Calculated properties

1. gaseous RuCp(allyl)(CO), name: (allyl)(carbonyl)(cyclopentadienyl)ruthenium: binary-encounter-Bethe (BEB) theory on G0W0 levels//ωB97X-D3(BJ) (remark: not checked against measurements) total electron-impact ionization cross section at 8 eV 0.0431 Å², total electron-impact ionization cross section at 10 eV 1.16 Å², total electron-impact ionization cross section at 12 eV 2.92 Å², total electron-impact ionization cross section at 15 eV 6.08 Å², total electron-impact ionization cross section at 20 eV 12.4 Å², total electron-impact ionization cross section at 30 eV 21.4 Å²
2. BAs in No. 216, under a constant hydrostatic pressure of 8 GPa, in tension along [100], other stresses relaxed, stress and strain counted from the hydrostatic state: r²SCAN transverse strain (perpendicular to the load and to [010], at 15% tensile strain) -2.0 %, transverse strain (perpendicular to the load and to [010], at 17.5% tensile strain) -2.1 %, transverse strain (perpendicular to the load and to [010], at 20% tensile strain) -2.2 %, transverse strain (perpendicular to the load and to [010], at 22.5% tensile strain) -2.3 %, transverse strain (perpendicular to the load and to [010], at 25% tensile strain) -2.3 %, transverse strain (perpendicular to the load and to [010], at 27.5% tensile strain) -2.4 %
3. α-cristobalite SiO2(101) with 4.9 single silanols per nm², band of the Mo-Cl stretch of Cl bonded to Mo (one mode per cell) at the reacting site after the step O-MoCl3(OH)* + H2O → O-MoCl2(OH)2* + HCl (earlier: MoCl5 binds at O-H and loses Cl as HCl, then H2O replaces the grafted group's Cl with OH, releasing HCl), 1.6 nm² cell: GGA-PBEsol (remark: the product may have lower forms) mean length of the stretching bonds 2.264 Å
4. amorphous InGaZnO_x (In/Ga/Zn molar ratio 4/2/3), O atom (bonded to 1 In, 1 Ga and 1 Zn; 2.76 Å from the defect) at an O vacancy holding two H (charge 0; as two H on metals; the missing O was bonded to 1 In, 1 Ga and 2 Zn; nearest metals Ga at 1.6 Å, Zn at 1.9 Å, In at 2.5 Å, Zn at 2.7 Å and Zn at 3.4 Å): r²SCAN (remark: not checked against measurements; a learned potential made the glass; with the core hole its sign may differ) initial-state O 1s binding-energy shift (relative to its element's mean in the defect-free film) 0.22 eV, initial-state O 1s binding-energy shift (relative to the same atom without the defect) -0.05 eV